{"compound": "8-formula-unit BaTiO₃ perovskite supercell with 1 Si substituted for Ti", "system": "stress-free, space group Cm, pseudocubic axes a ≤ b ≤ c", "method": "PBEsol on r2SCAN+rVV10 geometries", "remark": "this method missed its lab check; functionals give different forms of the perovskite cell", "ion-clamped dielectric constant along b": 5.33}